Calculated properties

| compound | space group | method | shear modulus (Hill average) [GPa] | Young's modulus (Hill average) [GPa] |
|---|---|---|---|---|
| Zr3Ta3Ga4 | Amm2 | PET-OMat-S (machine-learned potential) | 89.47 | 220.1 |